Computed values

Task: estimate the DFT (r2SCAN) result for Cr2SiO5 in I4_1/amd, No. 141 (temperature: 600).
Answer: 4-phonon to total scattering rate ratio for heat-carrying modes (phonon BTE, r2SCAN, 600 K) 10.7 % and r2SCAN BTE mean free path Λ_50 at 50% thermal conductivity accumulation at 600 K 24.9 nm

Task: estimate the DFT (r2SCAN) result for V2SiO5 in Fddd, No. 70 (temperature: 600).
Answer: 4-phonon to total scattering rate ratio for heat-carrying modes (phonon BTE, r2SCAN, 600 K) 12.4 % and r2SCAN BTE mean free path Λ_50 at 50% thermal conductivity accumulation at 600 K 6.0 nm

Q: What does DFT (r2SCAN) give for BeAl2TiO6 in Pnma, No. 62 (temperature: 600)?
A: The 4-phonon to total scattering rate ratio for heat-carrying modes (phonon BTE, r2SCAN, 600 K) is 5.0 % and the r2SCAN BTE mean free path Λ_50 at 50% thermal conductivity accumulation at 600 K is 17.4 nm.